| Compound | Symmetry | Theory | Result |
|---|---|---|---|
| Rh2InSi | Pnma | DFT (r2SCAN) | cell volume per atom 15.4 Å³/atom |
| PbCuF6 | P-1 | r2SCAN+DMFT at 600 K, paramagnetic | largest single-axis instantaneous local moment from dynamical mean-field theory 0.99 μ_B; largest long-lived local moment of the paramagnet along a single axis from dynamical mean-field theory 0.96 μ_B |
| CoZn3 (11-20) surface | P6_3/mmc | DFT (r2SCAN) | specific surface energy 1.25 J/m2 |
| Ba2O(OH)2 (20-1) surface | C2/m | DFT (r2SCAN) | ionization potential (IP) 4.01 eV |